Calculated properties

CoAgAsO4 (I-4) by r2SCAN+U → 16 component of the elastic stiffness tensor in Voigt notation 1.2 GPa
SnSrBaO4 (Cmcm) by DFT-r2SCAN → average QTAIM atomic volume of Ba 23.1 Å³, average QTAIM atomic volume of Sr 17.8 Å³, average QTAIM atomic volume of Sn 9.5 Å³, average QTAIM atomic volume of O 14.8 Å³
Pt6Ca2SiB (R-3m) by DFT-r2SCAN → imaginary part of the interband dielectric function at 3 eV 11, imaginary part of the interband dielectric function at 5 eV 5.8
SnAuPdCa (F-43m) by DFT-r2SCAN → plasma energy ħω_p 6.11 eV, square root of the mean-square Fermi velocity 8.74 ×10⁵ m/s, product of resistivity and mean free path 12.0 ×10⁻¹⁶ Ω m²
Sr2MnSbO6 (I4/m) by r2SCAN+U → calculated band gap Eg 0.81 eV
MgCo4In (F-43m) by r2SCAN with spin–orbit coupling → spin magnetization μ₀M 1.01 T
Ta3Se4S2 (P3m1) by r2SCAN+rVV10 → average QTAIM atomic volume of Ta 13.5 Å³, average QTAIM atomic volume of Se 26.7 Å³, average QTAIM atomic volume of S 25.5 Å³
Au2AgNi (P4/mmm) by DFT-r2SCAN → reflectance at 450 nm 57 %, reflectance at 550 nm 63 %, reflectance at 633 nm 65 %, reflectance at 650 nm 65 %
RhPTe (Pbca) by DFT-r2SCAN → calculated band gap Eg 0.75 eV
SnBa2Te4 (P21/c) by r2SCAN+rVV10 shifted to the HSE06 gap → calculated excess of the optical onset over the energy gap 0.06 eV, lowest photon energy with direct absorption coefficient α_dir ≥ 10 μm⁻¹ 1.71 eV, direct optical absorption coefficient α at λ = 589 nm 18 per μm, η_max of an ideal 0.5 μm thick solar cell (direct transitions only) 31.0 %
PdFeLa2O6 (C2/m) by r2SCAN+U → hole effective density of states (Nv) at 300 K 3.4e+19 cm^-3, energy separation to the next valence band of the same spin 1.12 eV, splitting between the highest spin-up and highest spin-down valence states 0.87 eV
PdSr3 (Cmcm) by r2SCAN+rVV10 → K0 20 GPa
C26H22N4O2 (P-1) by r2SCAN+rVV10 → heat of formation -0.06 eV/atom
Rh3Ni3Co (P63/m) by DFT-r2SCAN → V/N 12.2 Å^3/atom
WTl2F6 (P21/c) by r2SCAN+U → average QTAIM atomic volume of Tl 29.9 Å³, average QTAIM atomic volume of W 11.2 Å³, average QTAIM atomic volume of F 16.0 Å³
Zr3PbO4F6 (Fm-3m) by DFT-r2SCAN → me* 1.50 m0